LDA on r²SCAN+rVV10 geometries predicts that the Ru/o-Hf$_{0.5}$Zr$_{0.5}$O$_{2}$/Ru stack in short circuit ((111)-oriented Pca2_1 film, (0001)-oriented metal) (6 cation planes thick, ordered alloy, hcp Ru strained to fit the film, abrupt single-domain model, polarization counted from cubic fluorite, with Ta in place of all the outermost cations and 1/2 O added for each outermost cation at its top interface) (remark: not checked against measurements) has a difference in electron barrier height averaged over both contacts (upward minus downward polarisation) of -0.12 eV and an energy asymmetry between the polar states, E(P$_{up}$) − E(P$_{down}$) of -0.50 J m⁻².